Simulation summary

β-silicon nitride (space group P63/m), (V_N + C_Si) complex, charge -2, spin 1/2, on the N site with 3 Si at a mean 1.74 Å, about C1 symmetry, nucleus: N with 1 C at 1.45 Å and 2 Si at 1.72 to 1.75 Å, 1.45 Å from the atom with the most spin | HSE06 | ¹⁴N isotropic hyperfine coupling constant: 0.68 MHz | ¹⁴N dipolar HFCC A_dip (A∥ = A_iso + 2A_dip): 1.44 MHz | ¹⁴N quadrupole coupling constant e²qQ/h: -3.45 MHz | EFG asymmetry parameter η: 0.68 | Voronoi spin population of the atom: 0.035 electrons | net p-electron spin within the atom's projector augmented-wave sphere: 0.003 electrons